DFT results

At the DFT (r2SCAN) level, Rh3Fe2YSb3 (Imm2) shows a cell volume per atom of 19.9 Å³/atom.

At the DFT (r2SCAN) level, La2Os2I (P63/mmc) shows a cell volume per atom of 29.2 Å³/atom.

According to DFT (r2SCAN), Rh3FeC (Pm-3m) has a mass per unit volume of 9.77 g cm⁻³, an atomisation energy per atom of 5.61 eV/atom and a density of states at the Fermi energy of 0.859 per eV per atom.

At the r2SCAN+U level, Cd(VO)2(PO4)2 (P21/c) (remark: the magnetic order is undecided) shows a total magnetic moment per atom of 0.13 μB per atom.

At the r2SCAN+rVV10 level, TiAsTe (Immm) shows a formation energy from the elements of -0.79 eV/atom.

At the r2SCAN+U level, cubic HfO2 (no spin) shows a computed bandgap energy of 4.30 eV. In the lab, HfO2 (phase not stated) shows a band gap of 6.0 eV (gate dielectric).

At the r2SCAN with independent particles and HSE06's gap, at 157 nm level, Li2SiO3 (C2/m) (gap: HSE06, wavelength: 157, thickness: 500) shows a real part of the refractive index at 157 nm (provided the direct gap exceeds the photon energy) of 1.91 and an optical birefringence at λ = 157 nm (provided ħω is below the direct bandgap) of 0.023.

At the r2SCAN+U level, Al3CrO5(OH)2 (Cc) (remark: the magnetic order is undecided) shows a site magnetic moment (max.) of 2.46 Bohr magnetons, a spontaneous magnetization of 0.34 T and an energy change from FM to the most stable non-FM ordering of 0.0 meV per magnetic atom.